Simulation summary

r2SCAN gives a (1 1 -1)-oriented MoLaO4 surface [C2/c] a surface energy σ of 0.86 J/m².
r2SCAN gives the (011) surface of SnW2O8 [P2/c] a surface energy σ of 0.48 J/m².